Computed values

Task: estimate the HSE06 hybrid DFT result for MoV6W5(001) (Immm, orthorhombic) (slab thickness = 12.9 Å).
Answer: theoretical band gap 0.00 eV

Q: What does WC give for Al4CoCu3(110) (P4/mmm, tetragonal) (slab thickness = 6.2 Å)?
A: The density of states within about 0.2 eV of the Fermi level is 0.359 states/eV per atom, the spin polarisation near the Fermi level is -14.21 % and the largest spin moment on one atom is 0.450 μB.